Calculated properties

Q: What does r²SCAN give for Cu2ZnSiSSe3 [Cm] (+0.8% biaxial strain in the (001) plane)?
A: The E_strain is 0.738 meV per atom and the avg. in-plane stress (+ = tension) is 0.722 GPa.

Task: estimate the r²SCAN result for InGa2P3 [I-4m2] (+2.4% biaxial strain in the (001) plane).
Answer: E_strain 9.337 meV per atom and avg. in-plane stress (+ = tension) 2.821 GPa

Task: estimate the PET-OMAD-S (machine-learned potential) result for Cd5ZnSSe5 [R3] (-1% biaxial strain in the (0001) plane).
Answer: E_strain 1.533 meV per atom and avg. in-plane stress (+ = tension) -0.925 GPa

Task: estimate the HISS result for GaAl4AsSb4 [R3m] (+3% biaxial strain in the (0001) plane, other dimensions held).
Answer: E_strain 22.33 meV per atom and avg. in-plane stress (+ = tension) 4.038 GPa

Q: What does PBEsol give for InGa2BSb4 [Pm] (+1% biaxial strain in the (001) plane)?
A: The E_strain is 1.833 meV per atom and the avg. in-plane stress (+ = tension) is 1.073 GPa.

Q: What does PBEsol give for InGa3PSb2As [Pmm2] (-3% uniaxial strain along [001], other dimensions held)?
A: The E_strain is 6.983 meV per atom and the σ_uniaxial (tensile > 0) is -2.702 GPa.

Q: What does SevenNet-0 (machine-learned potential) give for MgIn2SeS3 [P1] (+2.4% uniaxial strain along [100])?
A: The E_strain is 1.098 meV per atom and the σ_uniaxial (tensile > 0) is 0.554 GPa.

Task: estimate the PBEsol result for chalcopyrite MgSiAs2 (+0.8% biaxial strain in the (100) plane).
Answer: E_strain 0.778 meV per atom and avg. in-plane stress (+ = tension) 0.684 GPa

Q: What does PET-MAD-S 1.6 (machine-learned potential) give for Si2CGe [Pmm2] (-1.5% uniaxial strain along [010])?
A: The E_strain is 1.818 meV per atom and the σ_uniaxial (tensile > 0) is -2.501 GPa.

Task: estimate the LDA result for TiSnS4 [P3m1] (-1% biaxial strain in the (0001) plane).
Answer: E_strain 2.181 meV per atom and avg. in-plane stress (+ = tension) -1.789 GPa

Task: estimate the SevenNet-0 (machine-learned potential) result for CdAlSiN3 [P2_1] (+3% biaxial strain in the (100) plane, other dimensions held).
Answer: E_strain 26.27 meV per atom and avg. in-plane stress (+ = tension) 11.35 GPa

Q: What does GFN1-xTB (tight binding) give for B3N2P [I-4m2] (-1.6% uniaxial strain along [110])?
A: The E_strain is 2.752 meV per atom and the σ_uniaxial (tensile > 0) is -7.045 GPa.